Calculated properties

RPBE//rev-vdW-DF2 run on the reaction CH3I* → CH3* + I* on Si-terminated C49-TiSi2(021) (axes a < c < b) finished: reaction barrier measured from the adsorbed reactant = 0.63 eV, transition-state energy referenced to the vapour-phase reactant = 0.72 eV
r2SCAN-D4//ωB97X-D3(BJ) run on gas-phase dissociation GaCl2(OiPr) → GaCl2 + OiPr (remark: not checked against measurements) finished: D_0 = 3.52 eV
HSE06 (relaxed in HSE06) run on N on O's site in amorphous InGaZnO4 (cooled at 3 K/ps), at an O site originally bonded to In at 2.06 Å, In at 2.09 Å, In at 2.10 Å (remark: a learned potential made the glass; not checked against measurements, and a related check on crystals missed; one site in one model) finished: charge-state transition level (0/+1) under the CBM = 1.24 eV, charge-state transition level (-1/0) under the CBM = 0.44 eV, charge-state transition level (-1/+1) referenced to the VBM = 1.86 eV, charge-state transition level (0/+1) referenced to the VBM = 1.46 eV, charge-state transition level (-1/0) referenced to the VBM = 2.26 eV
RPBE run on Ni replacing Si at the (112)[1-10] STGB in C11b MoSi2, area per solute atom of 0.82 nm² (remark: not checked against measurements; the solute relaxes over 1 Å off that site) finished: E_seg at the most stable segregation site, relative to a substitutional site in bulk MoSi2 (negative if bound) = -1.06 eV
a collision-limit estimate on r2SCAN-D4//PBE0-D3(BJ) run on gas-phase reaction ZnCl(OtBu) → ZnCl + OtBu (remark: not checked against measurements) finished: upper-bound log10 k(p→∞) at 200 °C, with k in s⁻¹ = -18.7, upper-bound log10 k(p→∞) at 300 °C, with k in s⁻¹ = -12.2, upper-bound log10 k(p→∞) at 400 °C, with k in s⁻¹ = -7.6
r2SCAN with semicore states run on amorphous In-Ga-Zn oxide (In:Ga:Zn = 4:1:1), Zn atom (bonded to 5 O at 1.93 to 2.31 Å), defect-free, quenched sample 1 (remark: such values missed their lab check; a learned potential made the glass) finished: electric quadrupole interaction constant C_Q(⁶⁷Zn) = -21.3 MHz
G₀W₀@r2SCAN + r2SCAN relaxation energies run on α-AlF3 [R-3c], chlorine-on-fluorine substitution (Cl_{F}) (remark: an unsure finite-size correction; the carriers may be the host's own; a charge may not be stable; the host's gap may be too narrow; not converged with the cell's size; not checked against measurements) finished: charge-state transition level (+1/+2) referenced to the VBM = 2.50 eV
transition-state theory on RPBE with r2SCAN+rVV10's prefactor run on isolated Ru adatom on Cu(100) whose top layer contains Pt at a fraction of 1/4 (remark: not checked against measurements; a lower route may have been missed; the adatom is metastable, as it's lower once it enters or rearranges the surface; the added element's arrangement is assumed; the prefactor is assumed, and may be tenfold off) finished: exchange rate per path with a surface atom at 25 °C = 9.8 s⁻¹, exchange rate per path with a surface atom at 100 °C = 2100 s⁻¹, exchange rate per path with a surface atom at 250 °C = 950000 s⁻¹, exchange rate per path with a surface atom at 400 °C = 2.8e+07 s⁻¹
DFT-r2SCAN run on zinc-blende SiGe, vacancy-hydrogen pair (V_{Si}–H_{i}), ordered alloy, ground-state structure in each charge state (remark: not checked against measurements) finished: relaxation volume ΔV_rel of the 0 charge state = -5.7 Å3, (dE_f/dε_∥)_min over orientations, (001) biaxial strain, tension positive, q = 0 = 1 meV/%, maximum dE_f/dε over defect orientations for biaxial tensile strain in the (001) plane, charge state 0 = 115 meV/%, strain derivative of the defect formation energy for uniaxial stress along [110] (tensile strain positive), charge state 0, minimum over defect orientations = -19 meV/%, maximum ∂E_form/∂ε over orientations, uniaxial tension along [110] with lateral relaxation, charge state 0 = 125 meV/%
r2SCAN+rVV10 run on a free-standing (001) film of 4 cation layers cut from polar orthorhombic (Pca21) HfO2, polar axis c, with 2 H2O taken up on each face per 26 Å² cell (remark: not checked against measurements; includes the effect of the field from its faces' net charge; it may have no barrier to the lower form; only metastable) finished: surface excess energy per unit area relative to the parent crystal and gaseous H2O at 0 K, averaged over both sides = 0.068 J m-2, relative energy ΔE taking the bulk m-phase (P21/c) and isolated H2O at 0 K as zero = 72.6 meV per cation, energy relative to the most stable structure found for this film = 82 meV per cation
r2SCAN+rVV10//rev-vdW-DF2 run on dissociation of adsorbed cyclo[CCHCHCHCHCH] into cyclo[CCCHCHCHCH]* and H* on Ru(10-11) (remark: not checked against measurements) finished: surface reaction energy ΔE, each adsorbate in its own cell = -0.28 eV
r2SCAN+rVV10//rev-vdW-DF2 run on CuAl [C2/m], (100) surface, outer planes as cut: Al/Al/Cu/Cu at depths of 0.0/0.3/1.2/1.3 Å, axes: 12.1 × 4.1 × 6.9 Å (remark: not checked against measurements) finished: surface energy (at mid-range chemical potentials) = 1.8 J m-2
r2SCAN+SOC run on NbRh [Pmma] (remark: not checked against measurements; the lattice has imaginary phonons at 295 K in one or more functionals) finished: resistivity–mean free path product for transport along a, constant-λ approximation = 12.0 ×10⁻¹⁶ Ω m², ρ₀λ product along b (constant mean free path approximation) = 6.67 ×10⁻¹⁶ Ω m², ρ₀λ product along c (constant mean free path approximation) = 7.59 ×10⁻¹⁶ Ω m², orientation-averaged ρ₀λ figure of merit in the constant-mean-free-path approximation = 8.22 ×10⁻¹⁶ Ω m²
rev-vdW-DF2 run on SiH2F(ads) → SiH2(ads) + F(ads) on Si-terminated PtSi(011) (axes b < a < c) (remark: this method missed its lab check) finished: reaction barrier measured from the adsorbed reactant = 0.55 eV
r2SCAN + Boltzmann transport with a constant mean free path run on C14 WBe2, after r2SCAN structural relaxation (remark: not checked against measurements) finished: orbital magnetoresistance with the field perpendicular to the current (three-axis average, field × mean free path = 100 T nm) = 2.9 %, orbital magnetoresistance with the field perpendicular to the current (three-axis average, field × mean free path = 1000 T nm) = 81 %, orbital Δρ_∥/ρ_0 averaged over three axes at Bℓ = 100 T·nm = 1.6 %, orbital Δρ_∥/ρ_0 averaged over three axes at Bℓ = 1000 T·nm = 29 %
B2GP-PLYP-D3(BJ)//ωB97X-D3(BJ) run on gas-phase ion-pair formation e⁻ + AlH2(iBu) → AlH2⁻ + iBu⁺ (rearranged) + e⁻ (remark: not checked against measurements) finished: thermochemical threshold at 0 K = 8.79 eV
ωB97X-D3(BJ) run on gaseous SiHCl2Br⁺, doublet, cation of: bromodichlorosilane finished: ZPVE = 0.364 eV, lowest vibrational frequency in the harmonic approximation = 127 cm⁻¹, highest harmonic frequency = 2384 cm⁻¹
rev-vdW-DF2 run on B in place of one Rh atom in the top plane of the Rh(110) surface, B relaxes off the site finished: height h of B above the top atoms of the bare surface = -0.68 angstrom, B displacement from the ideal lattice site = 1.03 angstrom, minimum B–Rh interatomic distance = 2.05 angstrom, B Bader charge = 0.24 e, greatest distance moved by a host atom = 0.07 angstrom
HSE06 ΔSCF on r2SCAN+rVV10 geometries run on clean α-Al2O3(0001), surface Al atom (bonded to 3 O, and to I of the adsorbate; 0.5 Å above the adsorbate-free surface's top heavy atom) beside reacted HfI4 (split into HfI3 (on Al and O) and I (on Al)), areal coverage of 0.73 per square nanometer (remark: its lab check passed, but had no case like this; other products may be lower) finished: E_B(Al 2p3/2) − E_B(substrate Al 2p3/2) = -0.86 eV
LAK on r2SCAN geometries run on a-In–Ga–Zn–O with cation ratio In:Ga:Zn = 3:1:1, O atom (bonded to 4 In at 2.10 to 2.37 Å), quenched sample no. 3, free of defects (remark: such values missed their lab check; a learned potential made the glass) finished: ¹⁷O C_Q = 1.76 MHz
r2SCAN+rVV10//rev-vdW-DF2 run on scission of surface-bound Ti(NH2)Cl2 into surface-bound TiCl2 and NH2 on the N/Ti termination of TiN(100) (remark: this method puts whole depositions too far uphill) finished: surface reaction energy ΔE, each adsorbate in its own cell = 1.07 eV
transition-state theory on r2SCAN+rVV10 run on a-SiN:H with 20 at.% H (Si44N62H26 model), one N2 molecule, passing through one cell's bottleneck ring (8 Si, 8 N), centered 1.37 Å from the nearest glass atom before insertion, nearest contact N···H = 2.02 Å (remark: not checked against measurements; the glass is a bond-switching model; for the intact gas, which may also react with the glass; uncertain by an order of magnitude or more; a real film may be far more permeable) finished: log10 of that cell's dilute-gas permeability in mol/(m s Pa) at 25 °C = -52.4, log10 of that cell's dilute-gas permeability in mol/(m s Pa) at 200 °C = -38.8, log10 of that cell's dilute-gas permeability in mol/(m s Pa) at 400 °C = -31.9
PBE0-D3(BJ)//ωB97X-D3(BJ) run on the gas-phase dissociative ionization e⁻ + SbH2(NMe2) → SbH(NMe2)⁺ + H + 2 e⁻ (remark: not checked against measurements) finished: thermochemical threshold at 0 K = 9.32 eV
CCSD(T)//ωB97X-D3(BJ) run on gas-phase dissociative ionization e⁻ + AsMe2(NCO) → AsMe(NCO)⁺ + CH3 + 2 e⁻ (remark: not checked against measurements) finished: thermochemical threshold at 0 K = 10.67 eV